Simulation summary

formula; space group; system; functional; remark; result
Mo4Cr; #87; -; OFR2; -; density of states within about 0.2 eV of the Fermi level 0.669 states/eV per atom
Ag5In2Sn2; P-1; (010) surface, 10.2 Å film; DFT-PBEsol; doubtful; density of states within about 0.2 eV of the Fermi level 0.273 states/eV per atom
Fe4CoPdNi2 (100); #107; 5.4 Å thick film; DFT-PBEsol; -; "density of states within about 0.2 eV of the Fermi level 1.038 states/eV per atom; spin polarisation near the Fermi level -62.51 %; largest spin moment on one atom 2.996 μB"
AuCu5 (100); #65; 7.3 Å thick film; r2SCAN+SOC; doubtful: the k-mesh, or the interpolation on it, may be too coarse; density of states within about 0.2 eV of the Fermi level 0.410 states/eV per atom
Nb2WMo; -; thin film exposing the (110) face, ca. 9 Å thick; DFT (LDA); -; density of states within about 0.2 eV of the Fermi level 0.909 states/eV per atom
TaMoSi (010); #46; 12.0 Å thick film; HISS; -; density of states within about 0.2 eV of the Fermi level 0.402 states/eV per atom
Ti2NbAl3 (11-20); #164; 9.0 Å thick film; BEEF-vdW; -; density of states within about 0.2 eV of the Fermi level 0.890 states/eV per atom
PtNi2B (010); #63; 8.3 Å thick film; MS0; -; density of states within about 0.2 eV of the Fermi level 0.688 states/eV per atom